First-principles data

formula  symmetry  system  theory  theoretical bandgap [eV]
rhombohedral W$_{3}$Ti$_{2}$  R$\bar{3}$m  +3% biaxial strain in the (0001) plane  DFT (LDA)  0.00
orthorhombic Cu$_{2}$TlRbI$_{4}$  I222  -  DFT (r2SCAN)  2.77